Within r2SCAN meta-GGA, Mn₂NiPt₉ [#123] is found to have a formation energy from the elements of -0.37 eV per atom. U₂Ru₃Be [#166] was studied in r2SCAN meta-GGA, where its average atomic basin volume of uranium from Bader analysis equals 18.4 Å3, its average atomic basin volume of ruthenium from Bader analysis equals 18.4 Å3 and its average atomic basin volume of beryllium from Bader analysis equals 2.8 Å3. Within r2SCAN+rVV10 shifted to the HSE06 gap, ZnGa₂Te₂S₂ [#1] is found to have a calculated absorption edge offset above E_g of 0.13 eV, a direct absorption onset at α = 10 μm⁻¹ of 2.98 eV, a linear absorption coefficient (direct transitions, 589 nm) of 0.00 per μm and a theoretical maximum power conversion efficiency of a 0.5 μm thick solar cell from direct absorption of 12.2 %. Ca₃Pd₄Si₂ [#12] was studied in r2SCAN meta-GGA, where its reflectivity at 450 nm equals 48 %, its reflectivity at 550 nm equals 51 %, its reflectivity at 633 nm equals 57 % and its reflectivity at 650 nm equals 59 %. Within r2SCAN+rVV10, Cs2K3NaI6 [C2/m] is found to have an atomic volume of 45.9 Å^3/atom. CuSeO₃ [#14] was studied in r2SCAN meta-GGA, where its K_0 equals 46 GPa. Within r2SCAN meta-GGA, LaMg₂GeSi [#107] is found to have a Mg quadrupolar coupling constant C_Q (absolute value) of 1.49 MHz, a position of the highest-frequency peak in the magnesium NQR spectrum of 0.402 MHz, a V_zz(Ge) of 10.3 ×10²¹ V/m², a quadrupole asymmetry parameter for germanium of 0.00, a Ge quadrupolar coupling constant C_Q (absolute value) of 48.7 MHz and a position of the highest-frequency peak in the germanium NQR spectrum of 8.12 MHz. PtIn5 [P21/m] was studied in r2SCAN meta-GGA, where its formation energy from the elements equals -0.26 eV per atom. Within r2SCAN meta-GGA, SrY₆OsBr₁₂ [#148] is found to have a site-averaged Y spin moment (incl. induced contributions) of 0.35 μB and a site-averaged Os spin moment (incl. induced contributions) of 0.11 μB. Within r2SCAN meta-GGA, Sm5Ga3 [P4/ncc] is found to have a bare intraband plasma frequency ħω_p of 1.59 eV, an energy of the lowest plasmon mode of 13.09 eV, a negative of the ratio of the real to the imaginary part of the permittivity at 633 nm of 0.48, an opaque-surface solar absorptance α_sol of 43 %, a daylight transmittance of a 10 nm film of 37 % and a hyperbolic bandwidth of 0.00 eV. In₂Sn₂Se₅ [#12] was studied in r2SCAN+rVV10, where its ratio of bulk modulus to shear modulus equals 3.57, its longitudinal acoustic velocity equals 2.58 km/s, its shear sound velocity equals 1.17 km/s, its mean sound speed equals 1.32 km/s, its Debye temperature θ_D equals 126 K and its minimal lattice thermal conductivity (k_min) equals 0.28 W m⁻¹ K⁻¹. Within r2SCAN meta-GGA, Sc11Nb3O24 [P1] is found to have an effective mass of holes in the [110] direction of 4.4 m0 and an effective mass of holes in the [1−10] direction of 34 m0. MnPtHfO6 [P42nm] was studied in r2SCAN+U, where its maximum sphere-projected spin moment equals 2.63 μB and its energy difference E_non-AM − E_AM between the most stable non-altermagnetic and altermagnetic orders equals -5.1 meV per magnetic atom. CaAu₄Cd₂ [#139] was studied in r2SCAN meta-GGA, where its ρλ along the worst axis equals 18.3 ×10⁻¹⁶ Ω m². BaSr₂MgCl₈ [#10] was studied in r2SCAN+rVV10, where its energy above the ground-state hull equals 102 meV/atom, its cohesive energy per atom equals 4.22 eV per atom and its calculated density equals 2.87 g/cc. Rb3Tl3PbCl8 [R-3m] was studied in r2SCAN+rVV10, where its energy offset between the first and second valence bands equals 0.00 eV. Sr3In4Al2 [C2/m] was studied in r2SCAN meta-GGA, where its elastic tensor component C44 equals 31.2 GPa, its elastic tensor component C55 equals 21.1 GPa, its elastic tensor component C66 equals 34.3 GPa, its elastic tensor component C15 equals -0.1 GPa, its elastic tensor component C25 equals -3.6 GPa and its elastic tensor component C35 equals -12.1 GPa. Within r2SCAN meta-GGA, BaCu₆As₄ [#139] is found to have a partial DOS of Ba 5d states at E_F per eV and Ba atom of 0.25, a partial DOS of Cu 3d states at E_F per eV and Cu atom of 0.23, a partial DOS of As 4s states at E_F per eV and As atom of 0.021 and a partial DOS of As 4p states at E_F per eV and As atom of 0.65. Within r2SCAN meta-GGA, Tl₄Sb₂O₅ [#8] is found to have a closest Sb–O contact distance of 1.94 angstrom and a closest Tl–O contact distance of 2.36 angstrom. CsNaTeCl₆ [#149] was studied in r2SCAN+rVV10 shifted to the HSE06 gap, where its n(0) equals 1.84, its clamped-ion dielectric permittivity ε(∞) equals 3.38, its n at 589 nm equals 1.92, its Δn(λ → ∞) equals 0.005, its birefringence at 589 nm equals 0.002 and its V-number equals 13. AuSn3Sb2 [Immm] was studied in r2SCAN+rVV10, where its K_0 equals 64 GPa. Within r2SCAN+U, BaCa₂CoF₈ [#10] is found to have a closest Co–F contact distance of 2.12 angstrom, a closest Ca–F contact distance of 2.30 angstrom and a closest Ba–F contact distance of 2.52 angstrom. Within r2SCAN meta-GGA, CoB [#141] is found to have a Weiss temperature of 65 K. Zr₂As [#62] was studied in r2SCAN meta-GGA, where its partial DOS of Zr 4d states at E_F per eV and Zr atom equals 0.93, its partial DOS of As 4s states at E_F per eV and As atom equals 0.013 and its partial DOS of As 4p states at E_F per eV and As atom equals 0.10.